{"formula": "CaNi2Si", "sg": "P63/mmc", "xc": "r2SCAN + Boltzmann transport", "remark": "this method missed its lab check", "electrical resistivity due to phonon scattering at 373 K, current along a [uOhm cm]": 10.7, "ρ_c(373 K), phonon-limited [uOhm cm]": 62.5, "direction-averaged phonon-limited resistivity at 373 K [uOhm cm]": 14.8}
{"formula": "hexagonal NbSi2", "xc": "r2SCAN + SOC + Boltzmann transport", "remark": "the same calculation in r2SCAN missed its lab check", "electrical resistivity due to phonon scattering at 373 K, current along a [uOhm cm]": 53.5, "ρ_c(373 K), phonon-limited [uOhm cm]": 28.6, "direction-averaged phonon-limited resistivity at 373 K [uOhm cm]": 41.5}
{"formula": "hexagonal ReB2", "xc": "r2SCAN + SOC + Boltzmann transport", "remark": "the same calculation in r2SCAN missed its lab check", "electrical resistivity due to phonon scattering at 373 K, current along a [uOhm cm]": 17.7, "ρ_c(373 K), phonon-limited [uOhm cm]": 4.16, "direction-averaged phonon-limited resistivity at 373 K [uOhm cm]": 8.48}
{"formula": "tetragonal Ag1 P1 Pd5", "sg": "#123", "xc": "PBEsol + Boltzmann transport", "remark": "the same calculation in r2SCAN missed its lab check", "electrical resistivity due to phonon scattering at 373 K, current along a [uOhm cm]": 10.9, "ρ_c(373 K), phonon-limited [uOhm cm]": 14.3, "direction-averaged phonon-limited resistivity at 373 K [uOhm cm]": 11.8}
{"formula": "YAu2", "sg": "I4/mmm", "xc": "r2SCAN + Boltzmann transport", "remark": "this method missed its lab check", "electrical resistivity due to phonon scattering at 373 K, current along a [uOhm cm]": 15.4, "ρ_c(373 K), phonon-limited [uOhm cm]": 11.4, "direction-averaged phonon-limited resistivity at 373 K [uOhm cm]": 13.8}
{"formula": "tetragonal In1 Mg1", "sg": "#123", "xc": "RPBE + Boltzmann transport", "remark": "the same calculation in r2SCAN missed its lab check", "electrical resistivity due to phonon scattering at 373 K, current along a [uOhm cm]": 7.26, "ρ_c(373 K), phonon-limited [uOhm cm]": 9.08, "direction-averaged phonon-limited resistivity at 373 K [uOhm cm]": 7.78}
{"formula": "φ-AgIn2", "sg": "I4/mcm", "xc": "PBEsol + Boltzmann transport", "remark": "the same calculation in r2SCAN missed its lab check", "electrical resistivity due to phonon scattering at 373 K, current along a [uOhm cm]": 11.8, "ρ_c(373 K), phonon-limited [uOhm cm]": 13.1, "direction-averaged phonon-limited resistivity at 373 K [uOhm cm]": 12.2}
{"formula": "RhB", "sg": "P63/mmc", "xc": "r2SCAN + SOC + Boltzmann transport", "remark": "the same calculation in r2SCAN missed its lab check", "electrical resistivity due to phonon scattering at 373 K, current along a [uOhm cm]": 11.6, "ρ_c(373 K), phonon-limited [uOhm cm]": 7.62, "direction-averaged phonon-limited resistivity at 373 K [uOhm cm]": 9.86}